Formula & Space group & System & Method & Remark & Average lateral strain [%] \\
\hline
Fe1 Nb1 O6 Pb2 & P4/mmm & uniaxial strain ∥ [001]: -1% & GGA-PBE & not the ground state & 0.231 \\